LAK + Landauer transport predicts that Zn at the Σ7 (21-30)[0001] STGB in hcp Ru (substitutional solute on the Ru site, 3.28 atoms nm⁻²) (remark: the same calculation in r2SCAN missed its lab check on pure metals' clean boundaries; may not be converged) has an additional specific resistance due to the solute of 0.228 fΩ m², a specific resistance of 0.807 fΩ m², a R̄ of 54.2 % and an areal Landauer conductance of 0.6714 ×10¹⁵ S/m².

LAK + Landauer transport gives Ru at the Σ = 9 (114)[1-10] symmetric tilt grain boundary in bcc Mo (substitutional solute on the Mo site, 1.19 atoms nm⁻²) (remark: the same calculation in r2SCAN missed its lab check on pure metals' clean boundaries; may not be converged) an additional specific resistance due to the solute of 0.028 fΩ m², a specific resistance of 0.987 fΩ m², a R̄ of 53.9 % and an areal Landauer conductance of 0.5461 ×10¹⁵ S/m².